| compound | space group | functional | remark | result |
|---|---|---|---|---|
| VZn2Ga | P4/mmm | PET-OMat-S (machine-learned potential) | without LO-TO splitting | top zone-centre optical mode 253 1/cm |
| HfV2B6 | P6/mmm | DFT-HSE06 | - | formation energy per atom -0.81 eV/atom |